Computed values

When the band of the antisymmetric deformation of CH3 bonded to C (mixed with the scissor of CH2 bonded to C and N; 7 modes per cell) at the reacting site after the step Si-H* + Hf(NEtMe)4 → Si-Hf(NEtMe)3* + HNEtMe on Si(111):H with one H on every atop site (1.2 nm² per periodic cell) is calculated with r2SCAN+rVV10 (remark: the product may have lower forms), the ω_harm (intensity-weighted mean) is 1473 cm^-1 and the harmonic wavenumber with deuterium substituted for hydrogen is 1062 cm^-1.
When the band of the O-H stretch of hydrogen-bonded OH bonded to Si (the lower in wavenumber of 2 such; 7 modes per cell) on α-quartz SiO2(0001) with 9.7 geminal silanols per nm² (1.4 nm² per periodic cell) is calculated with DFT (PBEsol) (remark: such values missed their lab check in r2SCAN+rVV10), the ω_harm (intensity-weighted mean) is 3134 cm^-1.